HfCuGaAl (Pmmm, no. 47), Au_Ga, 1-in-8 replacement by HSE06 hybrid DFT → substitution energy 0.5 eV